Calculated properties

At the HSE06+D3 level, YSeI (Pmmn) (-3% biaxial strain in the (001) plane, other dimensions held) shows a mean nearest-neighbour distance of 2.836 Å, a minimum first-shell distance around I of 3.001 Å and a longest I–X distance (X = first-shell neighbor) of 3.001 Å.
At the rVV10 level, Ti2PtS2Se4 (P3m1) shows a DOS near EF (about ±0.2 eV) of 0.293 states/eV per atom, a G_Hill of 24.95 GPa, a Young's modulus (Voigt–Reuss–Hill average) of 62.50 GPa, a c11 of 124.5 GPa, a c12 of 35.54 GPa and a c13 of 20.24 GPa.
According to PBEsol, Ga3NP2 (Imm2) has a formation energy from the elements of -0.3 eV per atom.
According to r2SCAN, MgCd2ZnO4 (Pm) has a formation energy from the elements of -1.7 eV per atom.
At the r2SCAN+D3(BJ) level, InSbS2Se (P21/m) shows a volume per atom of 26 Å³ per atom.
At the OFR2 level, ScAlN2 (P3m1) (-0.75% uniaxial strain along [11-20]) shows a volume per atom of 12 Å³ per atom.
According to r2SCAN, AuAlTe2 (I-42d) has a computed lowest direct bandgap of 0.729 eV.
According to r2SCAN, Cd4Pd2GaAl (P-6m2) has a formation energy from the elements of -0.3 eV per atom.
According to MS1, Fe6Ni3SiGe2 (Imm2) has a DOS near EF (about ±0.4 eV) of 0.490 states/eV per atom, a spin polarisation in the vicinity of the Fermi level of -17.91 % and a highest spin moment of any atom of 2.818 μB.
At the MACE-MPA-0 (machine-learned potential) level, Hf3TaCN3 (P4/mmm) shows a formation energy from the elements of -1.5 eV per atom.
At the r2SCAN level, BaCu2HfS4 (I222) (-1.2% uniaxial strain along [100]) shows a min. optical phonon freq. at Γ (imag. as negative) of 26.80 cm^-1, a relative permittivity εr (electronic contribution, averaged over directions) of 5.914 and a long-wavelength refractive index n∞ averaged over polarisation directions of 2.432.
According to optB86b-vdW, MgWPd6 (P4/mmm) has a computed bandgap of 0.0 eV.
At the r2SCAN level, BaHOBr (P63mc) shows a volume per atom of 24 Å³ per atom.
According to HSE06, AlTaO4 (C2/c) has a computed bandgap of 5.0 eV.
According to WC, TaPt6Sn (P4/mmm) (remark: doubtful: it includes the strain energy of another functional's geometry) has a formation energy from the elements of -0.5 eV per atom.
At the HSE06 level, Be3CdTe4 (P-43m) shows a computed bandgap of 2.6 eV.
According to mTASK, YAsS2 (Cm) has an electron effective mass m* of 0.47 m_0.
At the r2SCAN level, TiVGe (P-62m) shows a net magnetic moment μ of 0.5 Bohr magnetons per atom.
According to PBEsol, SrSn5 (P6/mmm) (on the lattice of SrIn5) has a DOS near EF (about ±0.2 eV) of 0.451 states/eV per atom.
At the r2SCAN+rVV10 level, RhNi2Zn3 (P4/mmm) shows a volume per atom of 12 Å³ per atom.
At the PBEsol level, Ca2ZnPAs (Cmc21) shows a hole eff. mass (directional harmonic avg.) of 0.345 m_0, a G_Hill of 35.45 GPa, a Young's modulus (Voigt–Reuss–Hill average) of 87.82 GPa, a Γ-point frequency of the computational cell's topmost phonon branch of 288.4 cm^-1, a polycrystalline Poisson's ratio ν (Hill average) of 0.239 and a longitudinal acoustic velocity (polycrystalline average) of 5.239 km s⁻¹.
According to HSE12+SOC, Ag2HgSnS2Te2 (Fmm2) has a computed bandgap of 0.6 eV.
According to HSE06, BeCu2GeTe3Se (P1) has a volume per atom of 24 Å³ per atom.
At the r2SCAN+D3(BJ) level, TaNbCSe2 (P3m1) shows a min. optical phonon freq. at Γ (imag. as negative) of 107.2 cm^-1.
According to MS-B86bl, TiGe (P-6m2) has a DOS near EF (about ±0.2 eV) of 0.514 states/eV per atom, a spin polarisation in the vicinity of the Fermi level of 69.15 % and a highest spin moment of any atom of 0.969 μB.
According to r2SCAN, TiRhPtAl (I-4m2) (remark: without LO-TO splitting) has a highest phonon wavenumber at q = 0 (without LO–TO splitting) of 337 cm^-1.
At the LDA level, CaPt2Zn3 (P6/mmm) shows a DOS near EF (about ±0.2 eV) of 0.322 states/eV per atom.
According to PET-OMat-S (machine-learned potential), Pd4SiGe (Imma) has a G_Hill of 32.80 GPa, a Young's modulus (Voigt–Reuss–Hill average) of 91.85 GPa, a Γ-point frequency of the computational cell's topmost phonon branch of 376.8 cm^-1, a mixing energy relative to Pd2Si and Pd2Ge in the P4/nmm structure of 4.823 meV atom⁻¹, a polycrystalline Poisson's ratio ν (Hill average) of 0.400 and a longitudinal acoustic velocity (polycrystalline average) of 4.560 km s⁻¹.
At the LDA level, O1-NiO2 (+1.6% uniaxial strain along [1-100]) (remark: doubtful: it relaxed to a cell whose proportions differ from the given one's by over 8%) shows a volume per atom of 9 Å³ per atom.
At the WC level, SrAuSi (P63/mmc) shows a DOS near EF (about ±0.2 eV) of 0.676 states/eV per atom.
According to r2SCAN, In2Al5As4Sb3 (R3m) (remark: doubtful: the gap is so narrow that the bands may be crossed or inverted) has a computed lowest direct bandgap of 0.083 eV.
At the r2SCAN+SOC level, MgSc2Zn (P4mm) shows a formation energy from the elements of -0.1 eV per atom.